First-principles data

At the PBEsol ΔSCF on r²SCAN+rVV10 geometries level, a surface Zr atom (bonded to 6 O, and to O of the adsorbate; 1.1 Å below the adsorbate-free surface's top heavy atom) beside reacted SOCl2 (split into ClOS (on O and Zr) and Cl (on Zr)) on bare monoclinic ZrO2(-111) (coverage 0.75 per nm²) (remark: its lab check passed, but had no case like this; its calibration, in a metal, may not carry over; other products may be lower; less sure for a transition metal in a compound) shows a Zr 3d5/2 core ionization energy (relative to the vacuum level of the surface with no adsorbate, calibrated using one experimental peak) of 186.62 eV.